Formula  Symmetry  System  Method  Remark  Result
tetragonal PbTiO3  No. 99  -  DFT (PBEsol)  -  computed band-gap energy 1.69 eV
cubic Mn3ZnN  No. 221  -  PET-OMat-S (machine-learned potential)  not the ground state  lowest zone-centre optic mode frequency (negative when imaginary) 182.2 1/cm
AlAs  Cmcm  -  PET-OMAD-S (machine-learned potential)  -  E − E_ZB 201.3 meV per atom
zincblende GaN  -  +3% biaxial (110) strain at constant perpendicular cell length  r2SCAN meta-GGA  -  average nearest-neighbor distance 1.976 Å; smallest first-neighbour distance of nitrogen 1.976 Å; largest N–ligand distance in the first coordination shell 1.998 Å
monoclinic Fe3CoB4  No. 6  -  WC  -  volume per atom 7.8 Å³/atom
rhombohedral Bi2PbSnO6  No. 148  -  HSE06 hybrid DFT  -  computed min. direct gap 2.877 eV
orthorhombic ZnMnTe2  No. 47  -  DFT-LDA  -  net magnetization 0.00 μB/atom
cubic Li2Y  No. 227  -  r2SCAN meta-GGA  -  volume per atom 24.4 Å³/atom